First-principles data

| Crystal | Symmetry | System | Method | Result |
|---|---|---|---|---|
| (10-10) MgCu2 surface | #194 | 8.5 Å film | r2SCAN | work function φ 3.72 eV |
| TaMo | Pmmm | - | EAM (force field) | average volume per atom 16.7 Å³/atom |
| (110) Sc4FeAl3 surface | #123 | 4.5 Å film | PBEsol | density of states N(E) averaged over approximately EF ± 0.2 eV 0.767 states/eV per atom |
| (100) LaZnAs2 surface | #129 | 6.1 Å film | HSE06 | calculated band gap 0.00 eV |